First-principles data

## an O vacancy near the interface of amorphous Al2O3 on ZnO(11-20), 0.5 Å into the ZnO from interface 1
HSE06 results
remark: one site in one model; shallow levels aren't counted
equilibrium charge state with EF = E_VBM of ZnO: 2 e
equilibrium charge state with EF at the conduction band edge of ZnO: 0.00 e